1. F8 P1 Ta1 [Cmmm, no. 65]: DFT (PBE) hole conductivity effective mass (directional harmonic mean) 1.788 mₑ